Simulation summary

Crystal  Symmetry  System  Functional  Remark  Result  expt.
Pd3Te2Se2  Cm  -  HSE06+D3(BJ)  doubtful: it includes the strain energy of another functional's geometry  mixing enthalpy with respect to R-3m Pd3Te4 and R-3m Pd3Se4 -2.357 meV/atom  -
ZrNi6Pt2  Immm  -  EAM (force field)  -  G_VRH 52.98 GPa; Hill-averaged Young's modulus 144.5 GPa; highest zone-center phonon frequency of the computed cell 272.4 1/cm; mixing enthalpy with respect to I4/mmm ZrPt8 and I4/mmm ZrNi8 -112.1 meV/atom; Poisson's ratio (Voigt–Reuss–Hill average) 0.364; longitudinal wave velocity of the polycrystalline aggregate 4.475 km s⁻¹  -
Ta4C2SiGe  P-6m2  neutral vacant carbon site, vs. pure elements, 32 atoms/cell  GGA-PBEsol  -  defect formation energy 2.15 eV  -
BiGaSe3  P-1  neutral vacant gallium site, calculated in a cell of 30 atoms  r²SCAN  doubtful  net μ_spin per cell 0.997 μB  -
Ga3AlP3As (010) surface  Pmm2  9.7 Å thin film  LDA  -  electron affinity χ 4.62 eV  -
B5N4P  Imm2  carbon-on-nitrogen substitution (site 2 of 2), sublattice concentration 1/20  HSE  doubtful: it includes the strain energy of another functional's geometry  substitution energy E_sub 1.96 eV  -
Cu2HgSiS2TeSe  P1  -  PET-OMat-S (machine-learned potential)  -  V/N 22.6 Å³ per atom  -
MgSiO3 post-perovskite  -  zirconium-on-magnesium substitution, sublattice concentration 1/12  HISS  -  calculated widest band gap in the vicinity of the Fermi level 5.857 eV; calculated energy gap between occupied and unoccupied states 2.381 eV  undoped MgSiO3 (enstatite, Pbca): band gap 8.8 eV (300 K, normal-incidence specular reflectance)
Rh2Pd13  P-1  -  GGA-PBEsol  -  electronic DOS in a window of about ±0.4 eV centered on the Fermi energy 1.697 states/eV per atom  -
Na2AuCoO4 (010) surface  Amm2  7.2 Å thin film  HSE  not the ground state  highest spin magnetic moment among all atomic sites 1.746 μB  -
Co4PtNi2 (11-20) surface  R3m  6.4 Å thin film  r²SCAN  -  surface energy γ 2.16 J/m2  -
NaLaNiWO6  P21/m  lead-on-sodium substitution, sublattice concentration 1/4  PBEsol+DMFT  -  largest long-lived d-shell local moment in the paramagnetic state 1.861 μB; max. instantaneous d moment 1.908 μB  -
MoSn5  I4/mcm  neutral Mo vacancy, 24-atom cell, Mo-rich  SevenNet-l3i5 (machine-learned potential)  -  defect formation energy 0.37 eV  -
BaRuIrAs2  I-4m2  -  TASK  -  electronic DOS in a window of about ±0.2 eV centered on the Fermi energy 0.308 states/eV per atom  -
YTaN2O  Pmc21  (110) surface, 9.4 Å film  GGA-PBEsol  -  ionization energy 5.85 eV  -
PtTa2Se6  -  molybdenum-on-tantalum substitution in a sheet, sublattice concentration 1/6  HSE  -  electronic DOS in a window of about ±0.4 eV centered on the Fermi energy 0.145 states/eV per atom  -